Simulation summary

rev-vdW-DF2 predicts that NH₃ adsorbed on (111)-oriented rhodium after prior adsorption of 1.9 C₅H₅ groups per nm² (1.57 nm² cell) (remark: this method missed its lab check on clean surfaces; the clean surface's cell may differ in width) has a shift in adsorption energy vs. the clean surface (positive if weaker) of 0.24 eV.

r²SCAN+rVV10//rev-vdW-DF2 gives the CH₃OH adsorbate on Ru(0001) precovered with ethylcyclopentadienyl at an areal density of 1.9 nm⁻² (1.59 nm² cell) (remark: the same calculation in rev-vdW-DF2 missed its lab check on clean surfaces; the clean surface's cell may differ in width; it binds differently on the clean surface) a shift in adsorption energy vs. the clean surface (positive if weaker) of 0.29 eV.

optB88-vdW//rev-vdW-DF2 predicts that HI on Mo(110) with 6.2 preadsorbed Br atoms per nm² (1.12 nm² cell) (remark: the same calculation in rev-vdW-DF2 missed its lab check on clean surfaces; an adsorbed state may be short-lived) has a shift in adsorption energy vs. the clean surface (positive if weaker) of 0.26 eV.